crystal & space group & case & functional & result & experiment \\
\hline
Cd$_2$Zn$_2$SeTe$_3$ & R3m & - & DFT-PBE & average volume per atom 31.2 Å³/atom & - \\
CsScI4 & Cmmm & - & DFT-PBEsol & formation enthalpy -1.48 eV per atom & - \\
TaNb$_2$V$_3$N$_6$ & Pm & - & PET-OMat-S (machine-learned potential) & bulk modulus B 328 GPa & - \\
YScAlN$_3$ & Imm2 & - & mBJ & harmonic average of the effective mass of holes over crystal directions 0.453 m_0 & - \\
TiCo & Pm$\bar{3}$m & at 12 GPa & DFT-PBEsol & lattice constant a 2.879 Å; volumetric mass density 7.429 g/cm³; average nearest-neighbor distance ⟨d$_{NN}$⟩ 2.494 Å; shortest center-to-vertex distance in the Ti coordination polyhedron 2.494 Å; distance from Ti to its farthest first-shell neighbor 2.494 Å; ΔV/V -5.629 % & TiCo (A2, Pm-3m) at ambient pressure: a = 2.99 Å (probably ordered as B2 type) \\
LaB12Si & P4/mmm & - & DFT-PBEsol & formation enthalpy -0.03 eV per atom & - \\
MoSi2-type Hf2Cu & I4/mmm & - & DFT-PBE & electronic density of states near the Fermi level (within about 0.2 eV) 0.484 states/eV per atom; Fermi velocity averaged over the Fermi surface 3.969 10⁵ m/s & - \\
HfS$_2$ & - & free-standing 2D crystal, +2% uniaxial strain along a shortest lattice vector & DFT-PBE & theoretical E$_g$ (direct) 1.965 eV & - \\
MgBe$_2$As$_2$ & P$\bar{3}$m1 & on the lattice of MgBe2P2 & CHGNet 0.3.0 (machine-learned potential) & bulk modulus B 95 GPa & - \\
Ni$_2$Cu$_3$Al$_3$ & P4mm & at 15 GPa & DFT-r2SCAN & electronic density of states near the Fermi level (within about 0.2 eV) 0.346 states/eV per atom & - \\
Pb$_3$S$_2$Se & P$\bar{3}$m1 & - & WC & formation enthalpy -0.67 eV per atom & - \\
Hf3Mo3CN5 & P2/m & - & DFT-PBE & formation enthalpy -1.04 eV per atom & - \\
ZrNbCN & P4/mmm & +1.2% biaxial strain in the (001) plane & DFT-r2SCAN & electronic density of states near the Fermi level (within about 0.2 eV) 0.351 states/eV per atom; Fermi velocity averaged over the Fermi surface 8.149 10⁵ m/s & - \\
HfNb$_2$VC$_4$ & R3m & -0.5% biaxial strain in the (0001) plane & MACE-MPA-0 (machine-learned potential) & average volume per atom 11.0 Å³/atom & - \\
MgZnSe$_2$ & P3m1 & +0.8% biaxial strain in the (0001) plane & DFT-PBEsol & out-of-plane strain normal to (0001) -0.624 % & - \\
YTiO$_3$ & Pm$\bar{3}$m & - & DFT-PBE & bulk modulus B 190 GPa & YTiO3 (GdFeO3-type perovskite, Pnma): bulk modulus 163 GPa (isothermal, from high-pressure compression) \\